compound  functional  memory window width [V]  log10 of the retention time in seconds  log10 of the erase time in seconds
3-fold coordinated vacancy in 5-nm-thick HfO2 on 3.34-nm-thick SiO2  HSE06 defect levels and relaxation energies in a Poisson and trap-rate device model  4.73  7.67  0.0666